First-principles data

r²SCAN gives IrC4N2H4Br2 in Cmmm, no. 65 (remark: doubtful: a missing or small moment may come from starting with too little spin, or none) a N(E) within ~0.4 eV of EF of 0.235 states/eV per atom. When NpAs2 (ZrSiS type, P4/nmm) is measured, the ordered moment is 1.45 μB (for Np). PBEsol+SOC gives NpAs2 in Cmce a N(E) within ~0.4 eV of EF of 1.696 states/eV per atom, a maximum local spin moment of 2.990 Bohr magnetons and a maximum absolute m_orb over all atomic sites of 2.751 Bohr magnetons. BEEF-vdW predicts that Ca2MgTl4Al2 in P-1, no. 2 (P-1 configuration, 33% heteroatomic pairs) has a N(E) within ~0.4 eV of EF of 0.409 states/eV per atom. GGA-PBEsol gives Ag2Sn3GeTe6 in C2/m, no. 12 a N(E) within ~0.4 eV of EF of 0.336 states/eV per atom. r²SCAN gives In4Ga2N3As3 in P3m1, no. 156 (under biaxial strain of +2.25% in the (0001) plane, other dimensions fixed) a N(E) within ~0.4 eV of EF of 0.117 states/eV per atom, an elastic strain energy of 10.88 meV/atom and an avg. in-plane stress (+ = tension) of 3.780 GPa. BEEF-vdW gives MoWIr6Ge8 in R3, no. 146 (under 4 GPa) a N(E) within ~0.4 eV of EF of 0.482 states/eV per atom. HSE gives In2Al4N5Sb in P3m1, no. 156 a N(E) within ~0.4 eV of EF of 0.081 states/eV per atom. rev-vdW-DF2 predicts that TaCoSe5 in Cmcm, no. 63 has a N(E) within ~0.4 eV of EF of 0.672 states/eV per atom. r2SCAN+rVV10 gives Ga3B3N4P2 in P3m1, no. 156 a N(E) within ~0.4 eV of EF of 0.089 states/eV per atom. BLYP predicts that Au8AgSn2 in C2/m has a N(E) within ~0.4 eV of EF of 0.286 states/eV per atom. LDA predicts that Ga7N5P2 in I-4m2, no. 119 (uniaxially strained by +2% along [001]) has a N(E) within ~0.4 eV of EF of 0.072 states/eV per atom. PBEsol+U predicts that LaPdAl in Pnma, no. 62 has a N(E) within ~0.4 eV of EF of 0.520 states/eV per atom. HSE predicts that Cu2ZnSnS3Se in Cc has a N(E) within ~0.4 eV of EF of 0.129 states/eV per atom. optPBE-vdW predicts that U4Te3O4 in I4/mmm, no. 139 (uniaxially strained by +4.5% along [001]) (remark: doubtful) has a N(E) within ~0.4 eV of EF of 1.693 states/eV per atom and a spin polarization ratio near the Fermi energy of 95.04 %. LDA predicts that C12H12Cl4AuN2 in P-1 (at 0.5 GPa) has a N(E) within ~0.4 eV of EF of 0.119 states/eV per atom. GGA-PBEsol gives Mn3Co4Ga in I4_1/amd, no. 141 a N(E) within ~0.4 eV of EF of 0.681 states/eV per atom, a spin polarization ratio near the Fermi energy of 70.17 %, a maximum local spin moment of 2.639 Bohr magnetons and an energy relative to the P4/mmm ordering of -3.548 meV/atom. GGA-PBEsol gives Tl3Ga5C6 in Pm, no. 6 a N(E) within ~0.4 eV of EF of 0.153 states/eV per atom. PBEsol+U+SOC gives CaCo2Ge2 in I4/mmm, no. 139 (in the GdCo2Ge2 lattice) a N(E) within ~0.4 eV of EF of 0.555 states/eV per atom. HSE predicts that FeCoMn in Pnma, no. 62 has a N(E) within ~0.4 eV of EF of 0.625 states/eV per atom. LDA predicts that In5Te6 in C2/m has a N(E) within ~0.4 eV of EF of 0.296 states/eV per atom. r²SCAN gives LaCr7O12 in Im-3, no. 204 a N(E) within ~0.4 eV of EF of 0.346 states/eV per atom, a spin polarization ratio near the Fermi energy of 100 % and a maximum local spin moment of 3.098 Bohr magnetons. BEEF-vdW predicts that Fe3Cu in Cmcm, no. 63 has a N(E) within ~0.4 eV of EF of 0.882 states/eV per atom, a spin polarization ratio near the Fermi energy of -37.62 % and a maximum local spin moment of 2.513 Bohr magnetons. r²SCAN predicts that Ni3B in I-42m, no. 121 (in the Fe3B lattice) has a N(E) within ~0.4 eV of EF of 0.899 states/eV per atom. optB88-vdW gives TaNb6WC4 in P3m1, no. 156 a N(E) within ~0.4 eV of EF of 0.461 states/eV per atom. In the lab, unstrained MnB2 (P6/mmm) shows an ordered moment of 2.6 μB (for Mn, 77 K). OFR2 gives AlB2-type MnB2 (+3.38% shear, axes [1-100] and [0001]) a N(E) within ~0.4 eV of EF of 0.211 states/eV per atom and a maximum local spin moment of 2.644 Bohr magnetons. GGA-PBEsol predicts that Pd2AlSn in P2_1/c, no. 14 has a N(E) within ~0.4 eV of EF of 0.282 states/eV per atom. GGA-PBEsol gives V4O9 in Pnma, no. 62 (under uniaxial strain of +1.5% in the [010] direction, other dimensions fixed) a N(E) within ~0.4 eV of EF of 0.319 states/eV per atom, a spin polarization ratio near the Fermi energy of 53.07 %, a maximum local spin moment of 0.783 Bohr magnetons, an elastic strain energy of 2.476 meV/atom and a uniaxial stress (+ tensile, − compressive) of 4.664 GPa. GGA-PBEsol predicts that IrCoCu2Al6 in P3m1, no. 156 has a N(E) within ~0.4 eV of EF of 0.286 states/eV per atom. GGA-PBEsol predicts that Au8Ag3 in C2/m has a N(E) within ~0.4 eV of EF of 0.272 states/eV per atom, a Hill shear modulus of 31.06 GPa, a modulus of elasticity (Hill average) of 87.50 GPa, a Poisson's ratio from the Hill-averaged bulk and shear moduli of 0.408, a longitudinal wave speed cL in a polycrystal of 3.438 km s⁻¹ and a speed of sound (shear waves, polycrystal) of 1.352 km s⁻¹. HSE06+D3(BJ) predicts that ordered Hf0.5Ti0.5Te2 in P2/m, no. 10 has a N(E) within ~0.4 eV of EF of 0.247 states/eV per atom. GGA-PBEsol predicts that SrMoFeP2 in I-4m2, no. 119 (120-degree spiral spin configuration) has a N(E) within ~0.4 eV of EF of 0.718 states/eV per atom, a maximum local spin moment of 1.688 Bohr magnetons and an energy difference E − E(ferromagnetic start) of 8.731 meV per Fe atom. r²SCAN predicts that Ba3CaRu2Se9 in P-3m1, no. 164 has a N(E) within ~0.4 eV of EF of 0.813 states/eV per atom.